At the DFT (r2SCAN) level, Hf3 Si1 (I4/mmm) shows a wavelength of the dip in R(λ) of 510 nm and a R at the reflectance dip of 48 %. According to DFT (r2SCAN), Au2 Pd3 Ta1 (Cmmm) has a wavelength of the dip in R(λ) of 530 nm and a R at the reflectance dip of 53 %. At the DFT (r2SCAN) level, Al3 Au1 Y2 Zn4 (P-4m2) shows a wavelength of the dip in R(λ) of 450 nm and a R at the reflectance dip of 49 %. At the DFT (r2SCAN) level, Au3 Pd3 Zr2 (R32) shows a wavelength of the dip in R(λ) of 440 nm and a R at the reflectance dip of 44 %. At the DFT (r2SCAN) level, YMgHg2 (Fm-3m) shows a wavelength of the dip in R(λ) of 400 nm and a R at the reflectance dip of 55 %. According to DFT (r2SCAN), Ir1 La2 Zn1 (P2₁/m) has a wavelength of the dip in R(λ) of 480 nm and a R at the reflectance dip of 43 %. According to r2SCAN+rVV10, Au1 O2 Pd1 Rb5 (P4/mmm) has a wavelength of the dip in R(λ) of 580 nm and a R at the reflectance dip of 7 %. According to DFT (r2SCAN), Ca1 Cu2 Si2 Y1 (P-3m1) has a wavelength of the dip in R(λ) of 400 nm and a R at the reflectance dip of 21 %. At the DFT (r2SCAN) level, Mg1 Pt9 Ta2 (P4/mmm) shows a wavelength of the dip in R(λ) of 720 nm and a R at the reflectance dip of 55 %. At the DFT (r2SCAN) level, Al1 Cu2 Mg1 S4 (I-42m) shows a wavelength of the dip in R(λ) of 580 nm and a R at the reflectance dip of 8 %. At the DFT (r2SCAN) level, Ga3 Rh1 Sc3 Si2 (P-62m) shows a wavelength of the dip in R(λ) of 520 nm and a R at the reflectance dip of 45 %. According to DFT (r2SCAN), Co2FeAl (P4/mmm) has a wavelength of the dip in R(λ) of 410 nm and a R at the reflectance dip of 49 %. At the DFT (r2SCAN) level, La2RuIn3 (P63/mmc) shows a wavelength of the dip in R(λ) of 400 nm and a R at the reflectance dip of 48 %. At the DFT (r2SCAN) level, Sc4RhGa12 (Im-3m) shows a wavelength of the dip in R(λ) of 410 nm and a R at the reflectance dip of 53 %. According to DFT (r2SCAN), Ti5RuRh4 (P4/mmm) has a wavelength of the dip in R(λ) of 670 nm and a R at the reflectance dip of 44 %. At the DFT (r2SCAN) level, Pd2ZnIn (P4/mmm) shows a wavelength of the dip in R(λ) of 480 nm and a R at the reflectance dip of 38 %. At the DFT (r2SCAN) level, Ge2 Mg1 Ni2 (I4/mmm) shows a wavelength of the dip in R(λ) of 460 nm and a R at the reflectance dip of 37 %. At the DFT (r2SCAN) level, Al1 Pd4 Zn1 Zr2 (P-3m1) shows a wavelength of the dip in R(λ) of 630 nm and a R at the reflectance dip of 34 %. At the DFT (r2SCAN) level, Al1 Au2 Ca1 In1 (P4/nmm) shows a wavelength of the dip in R(λ) of 720 nm and a R at the reflectance dip of 68 %. At the DFT (r2SCAN) level, Sr4Nb3O10 (I4/mmm) shows a wavelength of the dip in R(λ) of 540 nm and a R at the reflectance dip of 2 %. At the DFT (r2SCAN) level, Ca3 Pt2 Sr1 (Pmc2₁) shows a wavelength of the dip in R(λ) of 430 nm and a R at the reflectance dip of 26 %. According to r2SCAN+rVV10, Ca1 La1 Se4 Y2 (P2/m) has a wavelength of the dip in R(λ) of 440 nm and a R at the reflectance dip of 6 %. At the DFT (r2SCAN) level, Cu3 Se2 Te2 Ti1 (Cmm2) shows a wavelength of the dip in R(λ) of 420 nm and a R at the reflectance dip of 28 %. At the DFT (r2SCAN) level, Ba2 In1 Mg4 Sn3 (P-4m2) shows a wavelength of the dip in R(λ) of 680 nm and a R at the reflectance dip of 40 %.